| crystal | space group | functional | bulk modulus [GPa] |
|---|---|---|---|
| CaNiGa4 | Cmcm | LDA | 85 |
| Ca4CuGa3 | Pmm2 | r2SCAN+rVV10 | 39 |
| HgGa4As4S | R3m | r2SCAN+rVV10 | 72 |
| SrMg3SiN4 | I41/a | r²SCAN | 129 |